| formula | symmetry | system | functional | remark | result |
|---|---|---|---|---|---|
| ZrMoN2 | P4/mmm | - | MACE-MPA-0 (machine-learned potential) | - | volume 11 Å³/atom |
| MnFeNi2 | C2/m | uniaxial strain ∥ [100]: +2% | rSCAN | not the ground state | magnetic moment 1.9 μB/atom |